Computed values

hexagonal Ga3 Rh2 Ru1 Sc3 [P-62m, no. 189]; r2SCAN; states at the Fermi level: 0.77 per eV per atom
tetragonal Ge3 Ir4 Ta1 Y2 [P-4m2, no. 115]; r2SCAN; states at the Fermi level: 0.55 per eV per atom
orthorhombic Bi4 Rh5 Sr2 [Fmmm, no. 69]; r2SCAN; states at the Fermi level: 0.51 per eV per atom
tetragonal Al1 Ga1 Ni2 Rh4 [P4/mmm, no. 123]; r2SCAN; states at the Fermi level: 0.84 per eV per atom
tetragonal Ca3 Mg4 Sc1 [P4/mmm, no. 123]; r2SCAN; states at the Fermi level: 0.78 per eV per atom
orthorhombic Ni1 Pd1 Rh1 Ta1 [Pmmm, no. 47]; r2SCAN; states at the Fermi level: 0.14 per eV per atom
monoclinic Hf6 P2 S1 [C2/m, no. 12]; r2SCAN; states at the Fermi level: 0.56 per eV per atom
InGa5 [Immm]; r2SCAN; states at the Fermi level: 0.31 per eV per atom